LAK run on YNiSn (Pnma, #62), crystal structure from r2SCAN, cell edges b, a, c in order of increasing length finished: ballistic conductance per area (across the (001) plane) = 0.334 ×10¹⁵ S/m², ballistic conductance per area (across the (100) plane) = 0.378 ×10¹⁵ S/m², ballistic conductance per area (across the (010) plane) = 0.540 ×10¹⁵ S/m², ballistic conductance per area (across the (110) plane) = 0.497 ×10¹⁵ S/m², ballistic conductance per area (across the (101) plane) = 0.361 ×10¹⁵ S/m², ballistic conductance per area (across the (011) plane) = 0.506 ×10¹⁵ S/m²
HSE run on Y₂Ni₂Sn (Immm, #71), r2SCAN-relaxed structure, a < b < c finished: ballistic conductance per area (across the (001) plane) = 0.459 ×10¹⁵ S/m², ballistic conductance per area (across the (100) plane) = 0.436 ×10¹⁵ S/m², ballistic conductance per area (across the (010) plane) = 0.322 ×10¹⁵ S/m², ballistic conductance per area (across the (110) plane) = 0.401 ×10¹⁵ S/m², ballistic conductance per area (across the (101) plane) = 0.450 ×10¹⁵ S/m², ballistic conductance per area (across the (011) plane) = 0.369 ×10¹⁵ S/m²
r²SCAN + spin-orbit coupling run on NbNiTe₅ (Cmcm, #63), r2SCAN-relaxed structure, a < b < c (remark: without dispersion, so weakly bound layers or chains may lie too far apart) finished: ballistic conductance per area (across the (111) plane) = 0.261 ×10¹⁵ S/m²
r²SCAN run on β-PdBi, crystal structure from r2SCAN, cell edges b, a, c in order of increasing length finished: ballistic conductance per area (across the (001) plane) = 0.485 ×10¹⁵ S/m², ballistic conductance per area (across the (100) plane) = 0.501 ×10¹⁵ S/m², ballistic conductance per area (across the (010) plane) = 0.497 ×10¹⁵ S/m², ballistic conductance per area (across the (110) plane) = 0.529 ×10¹⁵ S/m², ballistic conductance per area (across the (101) plane) = 0.496 ×10¹⁵ S/m², ballistic conductance per area (across the (011) plane) = 0.510 ×10¹⁵ S/m²
LAK run on Lu₂Ni₂In (Cmmm, #65), r2SCAN-optimized geometry with lattice parameters c < a < b finished: ballistic conductance per area (across the (001) plane) = 0.557 ×10¹⁵ S/m², ballistic conductance per area (across the (100) plane) = 0.638 ×10¹⁵ S/m², ballistic conductance per area (across the (010) plane) = 0.312 ×10¹⁵ S/m², ballistic conductance per area (across the (110) plane) = 0.629 ×10¹⁵ S/m², ballistic conductance per area (across the (101) plane) = 0.693 ×10¹⁵ S/m², ballistic conductance per area (across the (011) plane) = 0.560 ×10¹⁵ S/m²
LAK run on lutetium monosilicide (LuSi) (Cmcm, #63), r2SCAN-optimized geometry with lattice parameters c < a < b finished: ballistic conductance per area (across the (111) plane) = 0.572 ×10¹⁵ S/m²
HSE run on HfOsSi (Ima2, #46), r2SCAN-optimized geometry with lattice parameters c < a < b finished: ballistic conductance per area (across the (001) plane) = 0.142 ×10¹⁵ S/m², ballistic conductance per area (across the (100) plane) = 0.297 ×10¹⁵ S/m², ballistic conductance per area (across the (010) plane) = 0.109 ×10¹⁵ S/m², ballistic conductance per area (across the (110) plane) = 0.268 ×10¹⁵ S/m², ballistic conductance per area (across the (101) plane) = 0.231 ×10¹⁵ S/m², ballistic conductance per area (across the (011) plane) = 0.144 ×10¹⁵ S/m²
r²SCAN + spin-orbit coupling run on Ba2MgIr4Ge4 (Cmcm), r2SCAN structure, axes b < a < c finished: ballistic conductance per area (across the (001) plane) = 0.190 ×10¹⁵ S/m², ballistic conductance per area (across the (100) plane) = 0.210 ×10¹⁵ S/m², ballistic conductance per area (across the (010) plane) = 0.0715 ×10¹⁵ S/m², ballistic conductance per area (across the (110) plane) = 0.131 ×10¹⁵ S/m², ballistic conductance per area (across the (101) plane) = 0.204 ×10¹⁵ S/m², ballistic conductance per area (across the (011) plane) = 0.120 ×10¹⁵ S/m²
LAK run on La₃B₂N₄ (Immm, #71), r2SCAN-relaxed structure, a < b < c finished: ballistic conductance per area (across the (001) plane) = 0.124 ×10¹⁵ S/m², ballistic conductance per area (across the (100) plane) = 0.211 ×10¹⁵ S/m², ballistic conductance per area (across the (010) plane) = 0.170 ×10¹⁵ S/m², ballistic conductance per area (across the (110) plane) = 0.194 ×10¹⁵ S/m², ballistic conductance per area (across the (101) plane) = 0.204 ×10¹⁵ S/m², ballistic conductance per area (across the (011) plane) = 0.160 ×10¹⁵ S/m²
LAK run on NiAs-type rhodium monotelluride (remark: not checked against measurements) finished: ballistic conductance per area (across the (0001) plane) = 0.902 ×10¹⁵ S/m², ballistic conductance per area (across the (10-10) plane) = 0.627 ×10¹⁵ S/m², ballistic conductance per area (across the (11-20) plane) = 0.642 ×10¹⁵ S/m², ballistic conductance per area (across the (10-11) plane) = 0.690 ×10¹⁵ S/m², ballistic conductance per area (mean over all planes) = 0.708 ×10¹⁵ S/m²
TASK run on MnP-type IrSi (Pnma) (remark: not checked against measurements; the lattice has imaginary phonons at 295 K in one or more functionals) finished: ballistic conductance per area (across the (001) plane) = 0.318 ×10¹⁵ S/m², ballistic conductance per area (across the (100) plane) = 0.192 ×10¹⁵ S/m², ballistic conductance per area (across the (010) plane) = 0.701 ×10¹⁵ S/m², ballistic conductance per area (across the (110) plane) = 0.612 ×10¹⁵ S/m², ballistic conductance per area (across the (101) plane) = 0.245 ×10¹⁵ S/m², ballistic conductance per area (across the (011) plane) = 0.649 ×10¹⁵ S/m²
HSE run on SrGaGe (P6₃/mmc, #194), after r2SCAN structural relaxation finished: ballistic conductance per area (across the (0001) plane) = 0.309 ×10¹⁵ S/m², ballistic conductance per area (across the (10-10) plane) = 0.202 ×10¹⁵ S/m², ballistic conductance per area (across the (11-20) plane) = 0.201 ×10¹⁵ S/m², ballistic conductance per area (across the (10-11) plane) = 0.211 ×10¹⁵ S/m²
HSE run on L12 HfIr₃, after r2SCAN structural relaxation finished: ballistic conductance per area (across the (001) plane) = 0.784 ×10¹⁵ S/m², ballistic conductance per area (across the (110) plane) = 0.765 ×10¹⁵ S/m², ballistic conductance per area (across the (111) plane) = 0.787 ×10¹⁵ S/m²
r²SCAN + spin-orbit coupling run on Ba4Bi3 (I-43d), r2SCAN structure (remark: without dispersion, so weakly bound layers or chains may lie too far apart) finished: ballistic conductance per area (across the (001) plane) = 0.0944 ×10¹⁵ S/m², ballistic conductance per area (across the (110) plane) = 0.0932 ×10¹⁵ S/m², ballistic conductance per area (across the (111) plane) = 0.0959 ×10¹⁵ S/m²
RPBE run on L12 lanthanum tristannide (remark: not checked against measurements; the lattice has imaginary phonons at 295 K in one or more functionals) finished: ballistic conductance per area (across the (001) plane) = 0.760 ×10¹⁵ S/m², ballistic conductance per area (across the (110) plane) = 0.743 ×10¹⁵ S/m², ballistic conductance per area (across the (111) plane) = 0.739 ×10¹⁵ S/m², ballistic conductance per area (mean over all planes) = 0.752 ×10¹⁵ S/m²
GGA-PBEsol run on Pd2B (Pnnm), r2SCAN structure, axes c < a < b finished: ballistic conductance per area (across the (001) plane) = 0.431 ×10¹⁵ S/m², ballistic conductance per area (across the (100) plane) = 0.589 ×10¹⁵ S/m², ballistic conductance per area (across the (010) plane) = 0.868 ×10¹⁵ S/m², ballistic conductance per area (across the (110) plane) = 0.704 ×10¹⁵ S/m², ballistic conductance per area (across the (101) plane) = 0.520 ×10¹⁵ S/m², ballistic conductance per area (across the (011) plane) = 0.551 ×10¹⁵ S/m²
TASK run on D022 NbPd₃ (remark: not checked against measurements) finished: ballistic conductance per area (across the (001) plane) = 0.442 ×10¹⁵ S/m², ballistic conductance per area (across the (100) plane) = 0.608 ×10¹⁵ S/m², ballistic conductance per area (across the (110) plane) = 0.654 ×10¹⁵ S/m², ballistic conductance per area (across the (101) plane) = 0.577 ×10¹⁵ S/m², ballistic conductance per area (across the (111) plane) = 0.632 ×10¹⁵ S/m², ballistic conductance per area (mean over all planes) = 0.570 ×10¹⁵ S/m²
r²SCAN + spin-orbit coupling run on AgMo₆S₈ Chevrel phase, after r2SCAN structural relaxation finished: ballistic conductance per area (across the (0001) plane) = 0.233 ×10¹⁵ S/m², ballistic conductance per area (across the (10-10) plane) = 0.196 ×10¹⁵ S/m², ballistic conductance per area (across the (11-20) plane) = 0.196 ×10¹⁵ S/m², ballistic conductance per area (across the (10-11) plane) = 0.204 ×10¹⁵ S/m²
r²SCAN run on sodium zinc antimonide (NaZnSb) (P4/nmm, #129), after r2SCAN structural relaxation (remark: it has a gap, or nearly one, in some functional, so may be no metal) finished: ballistic conductance per area (across the (001) plane) = 0.0165 ×10¹⁵ S/m², ballistic conductance per area (across the (100) plane) = 0.0579 ×10¹⁵ S/m², ballistic conductance per area (across the (110) plane) = 0.0641 ×10¹⁵ S/m², ballistic conductance per area (across the (101) plane) = 0.0524 ×10¹⁵ S/m², ballistic conductance per area (across the (111) plane) = 0.0597 ×10¹⁵ S/m²
GGA-PBEsol run on LiCaSn (P-6m2), r2SCAN structure finished: ballistic conductance per area (across the (0001) plane) = 0.177 ×10¹⁵ S/m², ballistic conductance per area (across the (10-10) plane) = 0.220 ×10¹⁵ S/m², ballistic conductance per area (across the (11-20) plane) = 0.225 ×10¹⁵ S/m², ballistic conductance per area (across the (10-11) plane) = 0.222 ×10¹⁵ S/m²
LAK run on TaIrSi (Pnma), r2SCAN structure, axes b < a < c finished: ballistic conductance per area (across the (111) plane) = 0.170 ×10¹⁵ S/m²
r²SCAN + spin-orbit coupling run on CrB-type strontium monogermanide, r2SCAN-optimized geometry with lattice parameters c < a < b finished: ballistic conductance per area (across the (001) plane) = 0.239 ×10¹⁵ S/m², ballistic conductance per area (across the (100) plane) = 0.168 ×10¹⁵ S/m², ballistic conductance per area (across the (010) plane) = 0.0988 ×10¹⁵ S/m², ballistic conductance per area (across the (110) plane) = 0.164 ×10¹⁵ S/m², ballistic conductance per area (across the (101) plane) = 0.219 ×10¹⁵ S/m², ballistic conductance per area (across the (011) plane) = 0.228 ×10¹⁵ S/m²
GGA-PBEsol run on LaPtGa (Pnma), r2SCAN structure, axes b < a < c finished: ballistic conductance per area (across the (111) plane) = 0.357 ×10¹⁵ S/m²
HSE run on tetragonal yttrium dicarbide (I4/mmm, #139), after r2SCAN structural relaxation finished: ballistic conductance per area (across the (001) plane) = 0.820 ×10¹⁵ S/m², ballistic conductance per area (across the (100) plane) = 0.650 ×10¹⁵ S/m², ballistic conductance per area (across the (110) plane) = 0.601 ×10¹⁵ S/m², ballistic conductance per area (across the (101) plane) = 0.703 ×10¹⁵ S/m², ballistic conductance per area (across the (111) plane) = 0.642 ×10¹⁵ S/m²